the polar dissociation of an isolated RhH(CO)2 molecule to RhH(CO)⁻ and CO⁺ by electron impact was studied in r2SCAN-D4//ωB97X-D3(BJ) (remark: not checked against measurements), where its thermochemical threshold energy at 0 K equals 14.46 eV.

GaAs (F-43m) with Te on 6.25% of the As sites (1.4×10²¹ cm⁻³) (periodic array of neutral dopants, at the undoped r2SCAN lattice, no spin-orbit coupling) was studied in r2SCAN meta-GGA (remark: the same calculation in HSE06 missed its lab check), where its calculated change in the band gap on doping (between the host-like band edges) equals 0.065 eV.

the reaction W(CO)(NO)(g) + e⁻ → W(NO)⁻(g) + CO(g) was studied in PBE0-D3(BJ)//ωB97X-D3(BJ) (remark: not checked against measurements; a ground state's spin is unsure), where its thermochemical threshold energy at 0 K equals 0.24 eV.

Within PBE0-D3(BJ), the gas-phase reaction GaH2(iBu) → GaH + isobutane (remark: not checked against measurements) is found to have a reaction enthalpy at 298 K of 48.8 kJ/mol and a reaction entropy at 298 K and 1 bar of 129 J/(mol K).

Within r2SCAN meta-GGA, an H atom (neighbours Ga at 1.62 Å (which has 3 O), Zn at 1.72 Å (3 O); nearest O at 2.67 and 2.68 Å) at an O vacancy holding one H (charge -1; as H on metal; the missing O was bonded to 1 In, 1 Ga and 2 Zn; nearest metals Ga at 1.9 Å, Zn at 2.0 Å, In at 2.2 Å, Zn at 2.7 Å and Ga at 3.5 Å) in amorphous InGaZnO4 of low density (5.53 g/cm³) (remark: such values missed their lab check, which had only other elements; a learned potential made the glass; it may ionize in a larger cell; metals trap two of the electrons, and in HSE06 such forms are almost never as stable as charge +1) is found to have a quadrupole coupling C_Q of ²H of 0.085 MHz and a field-gradient asymmetry η of 0.21.

Within rev-vdW-DF2//r2SCAN+rVV10, the reaction CH3* + H* → CH4(g) (recombinative desorption) at two neighbouring top atoms (Ga-CH3 and Ga-H) on otherwise H-passivated GaN(0001) slab in which one Mg replaces the nearest like top-layer atom not bonded to the reactive site (H coverage of 3/4 monolayer, surface supercell of 1.05 nm²) (remark: r2SCAN+rVV10 missed its lab check on barriers; a higher saddle may lie on the way; a lower path may exist; other bonds change too; the surface rearranged as it relaxed) is found to have an activation barrier of 2.41 eV and a reverse barrier (from the adsorbed products) of 2.72 eV.

C in place of one Si atom 5.1 Å below the Si-terminated C49-TiSi2(021) surface (axes a < c < b) was studied in r2SCAN+rVV10 on rescaled rev-vdW-DF2 geometries (remark: the same calculation in rev-vdW-DF2 missed its lab check on pure metals; the real surface would probably be partly covered by its own adatoms), where its substitution energy (C taken from gaseous CH4 minus 2 H2, Si returned to solid Si) equals 4.39 eV.

Within HISS, interstitial hydrogen in amorphous indium gallium zinc oxide (In:Ga:Zn = 2:1:1) (site mean) (remark: a learned potential made the glass; not checked against measurements; some of its traps are shallow in r2SCAN, and may ionise in a larger cell) is found to have a transition level below conduction band (+1/-1) of -0.50 eV and a transition level below conduction band (+1/-1, after any downhill hop at each charge) of -0.51 eV.

A Sn dopant on a Si site (Sn_Si) in β-silicon nitride was studied in HSE06 hybrid DFT (remark: the host's gap may be too narrow), where its transition level above valence band (0/-2) equals 4.27 eV and its transition level below conduction band (0/-2) equals 1.49 eV.

Within rev-vdW-DF2//r2SCAN+rVV10, HfBr4 on an a-HfO2 surface with an OH density of 6.7 nm⁻² (molecular adsorption, coverage 0.84 nm⁻²) (remark: not checked against measurements; one small patch, and a learned potential made the glass) is found to have an adsorption energy (negative if bound) of -2.35 eV.

Within r2SCAN meta-GGA, decohesion at a (111) layer of cobalt atoms substituting for aluminum in aluminum (Al) in No. 225 (1 Co per 4 primitive in-plane unit cells (planar density 3.63 × 10¹⁴ cm⁻²), electrically neutral cell, fracture plane between layers initially 2.30 Å apart) (remark: not checked against measurements) is found to have a relaxed work of separation (both faces together) of 2.04 J/m².

Within rev-vdW-DF2, SiF2I* on the Si-terminated RhSi(011) surface (MnP structure type, axes b < a < c) (remark: some starts fell apart, so it may be short-lived) is found to have a shortest bond from adsorbate Si to surface Rh of 2.31 Å, a shortest bond from adsorbate I to surface Si of 2.69 Å, a longest F-Si bond length within the adsorbate of 1.62 Å and a Si-I bond length within the adsorbate of 2.71 Å.